Computed values

Q: What does PBE+D3(BJ) give for the neutral H_{i} defect in TiPtSSe3 (P3m1) (24-atom cell)?
A: The greatest distance moved by any host atom is 0.154 angstrom.

Q: What does PBE+D3(BJ) give for In4Se3S (P3m1)?
A: The computed width of the largest electronic gap close to E_F is 0.446 eV and the computed energy gap between occupied and unoccupied states is 0.446 eV.

Task: estimate the PBE+D3 result for the S_{N} defect (3-fold site) in magnesium silicon nitride (MgSiN2) (P3m1) (1 in 18) (remark: doubtful).
Answer: net spin magnetic moment per cell 0.000 Bohr magnetons and maximum site-projected spin moment 0.000 Bohr magnetons

Q: What does DFT (PBEsol) give for aluminum orthoarsenate (AlAsO4) (I-4)?
A: The conduction-band effective mass is 0.58 m0.